DFT results

compound  space group  functional  result  experiment
K4Ag2Te3  Cmcm, orthorhombic  r2SCAN  computed band gap 2.26 eV  -
La2ZnVO6  P2_1/c, monoclinic  r2SCAN+U  formation energy -3.07 eV/atom  -
ScNiSn  Pnma, orthorhombic  r2SCAN  formation energy -0.65 eV/atom  -
zinc-blende Ge0.5Si0.5  -  HSE06  computed band gap 1.10 eV  Ge0.5Si0.5 (alloy, amorphous): optical gap 1.45 eV (film, hydrogenated a-Si,Ge:H, about 50 at.% Ge, glow discharge, Tauc plot)
KTiF5  P63/mmc  PBE  volume 33.3 Å³/atom  -
Ni2B6O11  P3121  r2SCAN+U  bulk modulus 221 GPa  -
Cs2NaP7  Cc, monoclinic  r2SCAN+rVV10  density 2.67 g/cm³; energy above competing phases 67 meV/atom; cohesive energy 3.20 eV/atom  -
BaTe  P6_3/mmc, hexagonal  PBE  computed least direct gap 1.85 eV  -
SnTe2S6  Pa-3, cubic  r2SCAN+rVV10  magnetic moment 0.00 μB/atom  -
NpGe2  C2/c, monoclinic  r2SCAN  density 9.60 g/cm³; energy above competing phases 47 meV/atom; cohesive energy 4.50 eV/atom; states at Fermi level 0.40 per eV per atom  -
RbGaS2  C2/c  PBE  computed band gap 2.94 eV  -
Ca2PdBr2  P-3m1, trigonal  optB86b-vdW  density 3.97 g/cm³; energy above competing phases 144 meV/atom  -
NaTl2O2F3  R-3m  r2SCAN+rVV10  volume 14.1 Å³/atom  -
Zn3FeSe4  Cm  r2SCAN  formation energy -0.70 eV/atom  -
PdPtCuZn  I4/mmm  r2SCAN+rVV10  density 13.32 g/cm³; cohesive energy 4.52 eV/atom; states at Fermi level 0.192 per eV per atom  -
EuMn2Sb2  P-3m1, trigonal  r2SCAN  shear modulus 28 GPa; Young's modulus 69 GPa  -
CoV2O6  C2  r2SCAN  formation energy -2.19 eV/atom  -
Sr4Fe3ZrO12  R-3  r2SCAN+U  largest atomic moment 3.62 μB; magnetisation 0.58 T; size of the spin polarisation at Fermi level 100 %; lead of parallel spins over the best other order 25 meV per magnetic atom  -
CuIrS3  P3m1, trigonal  r2SCAN  magnetic moment 0.00 μB/atom  -
Sc2ZnGa  I4/mmm, tetragonal  r2SCAN  magnetic moment 0.00 μB/atom  -
Ag3SO4  P-3  r2SCAN+D4  volume 13.9 Å³/atom  -
BiScO3  R3c, rhombohedral  PBEsol  rise of pressure for each kelvin at fixed volume and 300 K by PBEsol 2.32 MPa/K  -
CuCr3VS6  R3  r2SCAN  largest atomic moment 2.76 μB; magnetisation 0.00 T; lead of parallel spins over the best other order -124 meV per magnetic atom  -
ZrNi2Si2  I4/mmm, tetragonal  r2SCAN  shear modulus 90 GPa; Young's modulus 231 GPa  -